We ran LAK on r2SCAN geometries on an O atom (bonded to 1 In and 2 Ga; 3.38 Å from the defect) at interstitial H (charge -1; as a hydroxyl; nearest metals Ga at 2.4 Å, Ga at 2.4 Å, Ga at 2.5 Å, In at 2.6 Å and Ga at 2.8 Å) in a-InGaZnO (In:Ga:Zn = 1:4:1) (remark: such values missed their lab check; a learned potential made the glass; metals trap two of the electrons, and in HSE06 such forms are almost never as stable as charge +1; includes a lasting rearrangement of the glass) and found that its ¹⁷O quadrupolar coupling constant C_Q is 5.15 MHz.
When an O atom (bonded to 2 Ga and 1 Zn; 2.16 Å from the defect) at interstitial H (charge +1; as a hydroxyl; nearest metals Ga at 2.4 Å, Ga at 2.5 Å, Ga at 2.9 Å, Ga at 3.1 Å and Zn at 3.3 Å) in amorphous gallium zinc oxide with an atomic Ga:Zn ratio of 5:1 is calculated with DFT (r2SCAN) (remark: not checked against measurements; a learned potential made the glass; without the cell's charged background, about 0.2 eV higher per unit of positive charge; with the core hole its sign may differ), the initial-state O 1s core-level binding energy shift relative to the O average in the defect-free film is 0.12 eV and the O 1s binding energy shift without final-state effects, relative to the same atom in the absence of the defect is 0.34 eV.
When the reaction Ge(acac)2* + Hacac(g) → Ge(acac)3* + H* (on O) at a top Ge atom (originally bonded to 5 O) on bare rutile GeO2(110) (1.43 nm² cell) is calculated with RPBE//r2SCAN+rVV10 (remark: not checked against measurements; a state may be metastable; crowded by its periodic images; sensitive to the slab's thickness), the ligand uptake energy (negative = exothermic) is -0.05 eV.
When a cell of 16 BaO formula units in the NaCl structure with 2 Ca substituting for Ba (one quasi-random cell, stress-free, space group Fmm2, pseudocubic axes a ≤ b ≤ c) is calculated with DFT (PBEsol) (remark: not checked against measurements), the cell length a is 5.389 Å, the unit-cell dimension b is 5.389 Å, the lattice constant c is 5.473 Å, the unit-cell volume per formula unit (V/Z) is 39.74 Å3 and the maximum deviation from 90° of the angles between lattice vectors is 0.2 degrees.